Computed values

HSE06 + spin-orbit coupling predicts that the junction between In₀.₈₁₂₅Al₀.₁₈₇₅As and AlSb, (001) orientation, at the in-plane lattice constant of AlAs₀.₃₇₅Sb₀.₆₂₅ has a CBO (AlSb relative to In₀.₈₁₂₅Al₀.₁₈₇₅As) of 0.957 eV, a VBO (In₀.₈₁₂₅Al₀.₁₈₇₅As relative to AlSb) of -0.447 eV, a calculated Eg(In₀.₈₁₂₅Al₀.₁₈₇₅As) of 0.727 eV and a calculated Eg(AlSb) of 1.24 eV.

HSE06 + spin-orbit coupling gives the junction between In₀.₁₈₇₅Al₀.₁₂₅Ga₀.₆₈₇₅As and In₀.₀₆₂₅Ga₀.₉₃₇₅As₀.₈₁₂₅P₀.₁₈₇₅, (001) orientation, at the in-plane lattice constant of GaAs a CBO (In₀.₀₆₂₅Ga₀.₉₃₇₅As₀.₈₁₂₅P₀.₁₈₇₅ relative to In₀.₁₈₇₅Al₀.₁₂₅Ga₀.₆₈₇₅As) of 0.0836 eV, a VBO (In₀.₁₈₇₅Al₀.₁₂₅Ga₀.₆₈₇₅As relative to In₀.₀₆₂₅Ga₀.₉₃₇₅As₀.₈₁₂₅P₀.₁₈₇₅) of 0.0800 eV, a calculated Eg(In₀.₁₈₇₅Al₀.₁₂₅Ga₀.₆₈₇₅As) of 1.23 eV and a calculated Eg(In₀.₀₆₂₅Ga₀.₉₃₇₅As₀.₈₁₂₅P₀.₁₈₇₅) of 1.39 eV.

HSE06 + spin-orbit coupling gives the junction between CdSe and CdS, (001) orientation, at the in-plane lattice constant of CdS₀.₁₂₅Se₀.₈₇₅ a CBO (CdS relative to CdSe) of 0.149 eV, a VBO (CdSe relative to CdS) of 0.386 eV, a calculated Eg(CdSe) of 1.38 eV and a calculated Eg(CdS) of 1.92 eV.

HSE06 + spin-orbit coupling predicts that Ge/Zn0.5625Mg0.4375Se on Ge(110) (remark: this method failed a lab check: barrier for electrons) has a CBO (Zn₀.₅₆₂₅Mg₀.₄₃₇₅Se relative to Ge) of 0.157 eV.

HSE06 + spin-orbit coupling predicts that the junction between Si and Si₀.₅Ge₀.₅, (001) orientation, at the in-plane lattice constant of Si₀.₇₅Ge₀.₂₅ has a CBO (Si₀.₅Ge₀.₅ relative to Si) of 0.338 eV, a VBO (Si relative to Si₀.₅Ge₀.₅) of -0.397 eV, a calculated Eg(Si) of 0.961 eV and a calculated Eg(Si₀.₅Ge₀.₅) of 0.902 eV. As measured, the interface of Si with Si0.5Ge0.5 has a conduction band offset of 185 meV (Si0.5Ge0.5's edge is the higher, film, 298 K, strain-symmetrized superlattice, I-V transport) and a valence band offset of 360 meV (Si0.5Ge0.5's edge is the higher, film, strained, on unstrained Si (y = 0), error 60 meV, in situ x-ray photoemission).

HSE06 + spin-orbit coupling gives the junction between In₀.₅Ga₀.₅P and Al₀.₅Ga₀.₅As, (001) orientation, at the in-plane lattice constant of AlP₀.₇₅Sb₀.₂₅ a CBO (Al₀.₅Ga₀.₅As relative to In₀.₅Ga₀.₅P) of 0.179 eV, a VBO (In₀.₅Ga₀.₅P relative to Al₀.₅Ga₀.₅As) of -0.191 eV, a calculated Eg(In₀.₅Ga₀.₅P) of 1.95 eV and a calculated Eg(Al₀.₅Ga₀.₅As) of 1.94 eV.

HSE06 + spin-orbit coupling predicts that Al0.5Ga0.5Sb/Al0.375Ga0.625Sb on InP0.6875Sb0.3125(001) has a CBO (Al₀.₃₇₅Ga₀.₆₂₅Sb relative to Al₀.₅Ga₀.₅Sb) of -0.0581 eV, a VBO (Al₀.₅Ga₀.₅Sb relative to Al₀.₃₇₅Ga₀.₆₂₅Sb) of -0.0551 eV, a calculated Eg(Al₀.₅Ga₀.₅Sb) of 1.18 eV and a calculated Eg(Al₀.₃₇₅Ga₀.₆₂₅Sb) of 1.06 eV.

HSE06 + spin-orbit coupling gives the junction between Si₀.₈₇₅Ge₀.₁₂₅ and Si₀.₇₁₈₇₅Ge₀.₂₈₁₂₅, (110) orientation, at the in-plane lattice constant of Si₀.₂₅Ge₀.₇₅ a CBO (Si₀.₇₁₈₇₅Ge₀.₂₈₁₂₅ relative to Si₀.₈₇₅Ge₀.₁₂₅) of 0.0979 eV, a VBO (Si₀.₈₇₅Ge₀.₁₂₅ relative to Si₀.₇₁₈₇₅Ge₀.₂₈₁₂₅) of -0.0766 eV, a calculated Eg(Si₀.₈₇₅Ge₀.₁₂₅) of 0.901 eV and a calculated Eg(Si₀.₇₁₈₇₅Ge₀.₂₈₁₂₅) of 0.923 eV.

HSE06 + spin-orbit coupling gives MgSe0.3125Te0.6875/Hg0.25Mg0.75Te on CdTe(001) a CBO (Hg₀.₂₅Mg₀.₇₅Te relative to MgSe₀.₃₁₂₅Te₀.₆₈₇₅) of -0.556 eV, a VBO (MgSe₀.₃₁₂₅Te₀.₆₈₇₅ relative to Hg₀.₂₅Mg₀.₇₅Te) of -0.291 eV, a calculated Eg(MgSe₀.₃₁₂₅Te₀.₆₈₇₅) of 2.65 eV and a calculated Eg(Hg₀.₂₅Mg₀.₇₅Te) of 1.80 eV.

HSE06 + spin-orbit coupling predicts that MgS0.25Te0.75/Zn0.0625Cd0.9375Te on MgS0.25Te0.75(001) has a CBO (Zn₀.₀₆₂₅Cd₀.₉₃₇₅Te relative to MgS₀.₂₅Te₀.₇₅) of -0.689 eV, a VBO (MgS₀.₂₅Te₀.₇₅ relative to Zn₀.₀₆₂₅Cd₀.₉₃₇₅Te) of -0.872 eV, a calculated Eg(MgS₀.₂₅Te₀.₇₅) of 2.80 eV and a calculated Eg(Zn₀.₀₆₂₅Cd₀.₉₃₇₅Te) of 1.24 eV.

HSE06 + spin-orbit coupling predicts that the junction between AlAs₀.₅Sb₀.₅ and In₀.₃₇₅Al₀.₆₂₅As, (001) orientation, at the in-plane lattice constant of InP has a CBO (In₀.₃₇₅Al₀.₆₂₅As relative to AlAs₀.₅Sb₀.₅) of -0.234 eV, a VBO (AlAs₀.₅Sb₀.₅ relative to In₀.₃₇₅Al₀.₆₂₅As) of 0.279 eV, a calculated Eg(AlAs₀.₅Sb₀.₅) of 1.57 eV and a calculated Eg(In₀.₃₇₅Al₀.₆₂₅As) of 1.61 eV.

HSE06 + spin-orbit coupling predicts that the junction between ZnS₀.₂₅Se₀.₆₂₅Te₀.₁₂₅ and ZnSe, (001) orientation, at the in-plane lattice constant of GaAs has a CBO (ZnSe relative to ZnS₀.₂₅Se₀.₆₂₅Te₀.₁₂₅) of -0.00234 eV, a VBO (ZnS₀.₂₅Se₀.₆₂₅Te₀.₁₂₅ relative to ZnSe) of 0.160 eV, a calculated Eg(ZnS₀.₂₅Se₀.₆₂₅Te₀.₁₂₅) of 2.16 eV and a calculated Eg(ZnSe) of 2.32 eV.

HSE06 + spin-orbit coupling predicts that ZnO/Mg0.0625Zn0.9375O on ZnO(10−10) has a CBO (Mg₀.₀₆₂₅Zn₀.₉₃₇₅O relative to ZnO) of 0.0779 eV, a calculated Eg(ZnO) of 2.47 eV and a calculated Eg(Mg₀.₀₆₂₅Zn₀.₉₃₇₅O) of 2.60 eV.

HSE06 + spin-orbit coupling gives the junction between GaAs₀.₂₅Sb₀.₇₅ and Al₀.₇₅Ga₀.₂₅Sb, (001) orientation, at the in-plane lattice constant of AlSb a CBO (Al₀.₇₅Ga₀.₂₅Sb relative to GaAs₀.₂₅Sb₀.₇₅) of 0.845 eV, a VBO (GaAs₀.₂₅Sb₀.₇₅ relative to Al₀.₇₅Ga₀.₂₅Sb) of 0.354 eV, a calculated Eg(GaAs₀.₂₅Sb₀.₇₅) of 0.198 eV and a calculated Eg(Al₀.₇₅Ga₀.₂₅Sb) of 1.40 eV.

HSE06 + spin-orbit coupling gives the junction between AlP₀.₆₂₅Sb₀.₃₇₅ and GaAs, (001) orientation, at the in-plane lattice constant of GaAs a CBO (GaAs relative to AlP₀.₆₂₅Sb₀.₃₇₅) of 0.0447 eV, a VBO (AlP₀.₆₂₅Sb₀.₃₇₅ relative to GaAs) of -0.0383 eV, a calculated Eg(AlP₀.₆₂₅Sb₀.₃₇₅) of 1.30 eV and a calculated Eg(GaAs) of 1.30 eV.

HSE06 + spin-orbit coupling predicts that the junction between In₀.₇₅Al₀.₂₅As and In₀.₈₇₅Al₀.₁₂₅As₀.₃₇₅P₀.₆₂₅, (110) orientation, at the in-plane lattice constant of InP has a CBO (In₀.₈₇₅Al₀.₁₂₅As₀.₃₇₅P₀.₆₂₅ relative to In₀.₇₅Al₀.₂₅As) of 0.0691 eV, a VBO (In₀.₇₅Al₀.₂₅As relative to In₀.₈₇₅Al₀.₁₂₅As₀.₃₇₅P₀.₆₂₅) of 0.258 eV, a calculated Eg(In₀.₇₅Al₀.₂₅As) of 0.900 eV and a calculated Eg(In₀.₈₇₅Al₀.₁₂₅As₀.₃₇₅P₀.₆₂₅) of 1.23 eV.

HSE06 + spin-orbit coupling predicts that the junction between InAs and In₀.₈₁₂₅Al₀.₁₂₅Ga₀.₀₆₂₅P, (001) orientation, at the in-plane lattice constant of GaP₀.₁₈₇₅Sb₀.₈₁₂₅ has a CBO (In₀.₈₁₂₅Al₀.₁₂₅Ga₀.₀₆₂₅P relative to InAs) of 0.625 eV, a VBO (InAs relative to In₀.₈₁₂₅Al₀.₁₂₅Ga₀.₀₆₂₅P) of 0.408 eV, a calculated Eg(InAs) of 0.315 eV and a calculated Eg(In₀.₈₁₂₅Al₀.₁₂₅Ga₀.₀₆₂₅P) of 1.35 eV.

HSE06 + spin-orbit coupling gives the junction between AlAs and AlAs₀.₇₅P₀.₂₅, (001) orientation, at the in-plane lattice constant of GaAs₀.₈₇₅P₀.₁₂₅ a CBO (AlAs₀.₇₅P₀.₂₅ relative to AlAs) of -0.0706 eV, a VBO (AlAs relative to AlAs₀.₇₅P₀.₂₅) of 0.125 eV, a calculated Eg(AlAs) of 1.93 eV and a calculated Eg(AlAs₀.₇₅P₀.₂₅) of 1.98 eV.

a dielectric-dependent hybrid + spin-orbit coupling gives the junction between CaHf₀.₅Ge₀.₅O₃ and CaHf₀.₂₅Ge₀.₇₅O₃, (001) orientation, at the in-plane lattice constant of LSAT (remark: this method failed a lab check: barrier for electrons) a CBO (CaHf₀.₂₅Ge₀.₇₅O₃ relative to CaHf₀.₅Ge₀.₅O₃) of -1.39 eV.

HSE06 + spin-orbit coupling gives the junction between GaSb and Al₀.₄₃₇₅Ga₀.₅₆₂₅Sb, (001) orientation, at the in-plane lattice constant of GaSb a CBO (Al₀.₄₃₇₅Ga₀.₅₆₂₅Sb relative to GaSb) of 0.335 eV, a VBO (GaSb relative to Al₀.₄₃₇₅Ga₀.₅₆₂₅Sb) of 0.195 eV, a calculated Eg(GaSb) of 0.589 eV and a calculated Eg(Al₀.₄₃₇₅Ga₀.₅₆₂₅Sb) of 1.12 eV.

HSE06 + spin-orbit coupling gives the junction between Al₀.₄₃₇₅Ga₀.₅₆₂₅N and AlN, (0001) orientation, at the in-plane lattice constant of GaN a CBO (AlN relative to Al₀.₄₃₇₅Ga₀.₅₆₂₅N) of 0.864 eV, a calculated Eg(Al₀.₄₃₇₅Ga₀.₅₆₂₅N) of 4.00 eV and a calculated Eg(AlN) of 5.08 eV.

HSE06 + spin-orbit coupling predicts that the junction between In₀.₉₃₇₅Ga₀.₀₆₂₅As and In₀.₆₈₇₅Ga₀.₃₁₂₅As, (001) orientation, at the in-plane lattice constant of In₀.₇₅Al₀.₂₅As has a CBO (In₀.₆₈₇₅Ga₀.₃₁₂₅As relative to In₀.₉₃₇₅Ga₀.₀₆₂₅As) of 0.0393 eV, a VBO (In₀.₉₃₇₅Ga₀.₀₆₂₅As relative to In₀.₆₈₇₅Ga₀.₃₁₂₅As) of 0.0330 eV, a calculated Eg(In₀.₉₃₇₅Ga₀.₀₆₂₅As) of 0.333 eV and a calculated Eg(In₀.₆₈₇₅Ga₀.₃₁₂₅As) of 0.405 eV.

HSE06 + spin-orbit coupling gives the junction between ZnS and ZnSe, (001) orientation, at the in-plane lattice constant of ZnS₀.₅Se₀.₅ a CBO (ZnSe relative to ZnS) of -0.194 eV, a VBO (ZnS relative to ZnSe) of -0.661 eV, a calculated Eg(ZnS) of 3.18 eV and a calculated Eg(ZnSe) of 2.33 eV.

HSE06 + spin-orbit coupling gives In0.875Ga0.125As/In0.6875Al0.0625Ga0.25As on InP(001) a CBO (In₀.₆₈₇₅Al₀.₀₆₂₅Ga₀.₂₅As relative to In₀.₈₇₅Ga₀.₁₂₅As) of 0.144 eV, a VBO (In₀.₈₇₅Ga₀.₁₂₅As relative to In₀.₆₈₇₅Al₀.₀₆₂₅Ga₀.₂₅As) of 0.0863 eV, a calculated Eg(In₀.₈₇₅Ga₀.₁₂₅As) of 0.369 eV and a calculated Eg(In₀.₆₈₇₅Al₀.₀₆₂₅Ga₀.₂₅As) of 0.600 eV.